PBEsol run on MnFeCo (space group I4mm) finished: compression modulus = 154 GPa
SevenNet-l3i5 (machine-learned potential) run on TaSiC2 (space group P3m1) finished: compression modulus = 196 GPa
SevenNet-0 (machine-learned potential) run on Co3Pd (space group Imm2, No. 44) finished: compression modulus = 161 GPa
PBE run on CdInGaO4 (space group Imma, No. 74) finished: compression modulus = 137 GPa
PET-OMAD-S (machine-learned potential) run on Al5As4Sb (space group R3m, No. 160) finished: compression modulus = 62 GPa
PET-MAD-S 1.6+D3(BJ) (machine-learned potential) run on Ge2SnN4 (space group P21/m, No. 11) finished: compression modulus = 164 GPa
PET-MAD-S 1.6 (machine-learned potential) run on WNbGeSi3 (space group Pm, No. 6) finished: compression modulus = 172 GPa
PET-OMat-S (machine-learned potential) run on zincblende AlAs finished: compression modulus = 67 GPa; vs expt.: bulk modulus = 77.2 GPa
LDA run on SiGe7 (space group P-43m) finished: compression modulus = 76 GPa
LDA run on chalcopyrite AgInSe2 finished: compression modulus = 60 GPa; vs expt.: bulk modulus = 42 GPa (chalcopyrite)
SevenNet-l3i5 (machine-learned potential) run on HfNbC2 (space group Pmmn, No. 59) finished: compression modulus = 265 GPa
GFN1-xTB (tight binding) run on SnSiGe2 (space group Cm) finished: compression modulus = 67 GPa
PET-OMat-S (machine-learned potential) run on AuCuAl4 (space group I422) finished: compression modulus = 98 GPa
SevenNet-l3i5+D3(BJ) (machine-learned potential) run on HfZrGeSiO8 (space group Pm, No. 6) finished: compression modulus = 227 GPa
PET-OMat-S (machine-learned potential) run on Al4AsP3 (space group Cm, No. 8) finished: compression modulus = 78 GPa
PBEsol run on Ge-I finished: compression modulus = 68 GPa; vs expt.: bulk modulus = 77.2 GPa (isothermal)